Simulation summary

r2SCAN+rVV10 predicts that Ta₇BiP in P4/nmm has a calculated bandgap energy of 0.0 eV. r2SCAN+rVV10 predicts that GaSnSbSe₅ in P2₁/m has a theoretical density of 5.51 g/cm^3, a formation energy ΔEcp relative to the most competing phases of 12 meV/atom and a cohesive energy of 3.31 eV atom⁻¹.